Q: What does r2SCAN+rVV10 give for perovskite CaTiO3 with 2 Sn for Ti in 8 formula units (one quasi-random cell, stress-free, space group P21, pseudocubic axes a ≤ b ≤ c) (remark: not checked against measurements)?
A: The a is 3.838 angstrom, the b-axis lattice constant is 3.844 angstrom, the lattice parameter c is 3.852 angstrom, the V per formula unit is 56.82 Å^3, the avg. ∠M–X–M (X = anion linking MX₆ octahedra) is 152.0 ° and the maximum deviation of the cell angles from 90° is 1.2 °.

Task: estimate the GGA-PBEsol result for rutile-type TiO₂ with 1 Al on the Ti sublattice and 1 F on the O sublattice per 8-formula-unit cell (lowest-energy configuration found, (001) film under +2% biaxial strain, space group Cm, ideal rutile axes with a ≤ b) (remark: not checked against measurements).
Answer: a 4.674 angstrom, b-axis lattice constant 4.674 angstrom, lattice parameter c 2.901 angstrom, V per formula unit 31.69 Å^3 and maximum deviation of the cell angles from 90° 1.0 °